Calculations on ordered PbSi1.5Ge2.5 (space group R3m, #160) with DFT-LDA (remark: doubtful: it includes the strain energy of another functional's geometry) yield a ΔEf of 0.22 eV per atom.
With r²SCAN, we obtain for ordered Cd0.25Hg0.5Zn0.25Te0.5S0.5 (space group Cm, #8) a ΔEf of -0.41 eV per atom.
Calculations on AuInSb (space group P4/nmm, #129) with r²SCAN yield a ΔEf of -0.09 eV per atom.
Calculations on Zr2TeS (space group Pmc21) with HSE yield a ΔEf of -1.27 eV per atom.
With HSE, we obtain for ordered W0.5Mo0.5O2 (space group Cmmm, #65) (remark: doubtful: it includes the strain energy of another functional's geometry) a ΔEf of -1.79 eV per atom.
Calculations on ScPS (space group P4/nmm, #129) with r²SCAN yield a ΔEf of -1.58 eV per atom.
With BLYP, we obtain for MgAu2Al (space group P6_3/mmc, #194) a ΔEf of -0.62 eV per atom.
With DFT-LDA, we obtain for ordered Mg0.5Zn0.5KH3 (space group Fm-3m, #225) a ΔEf of -0.36 eV per atom.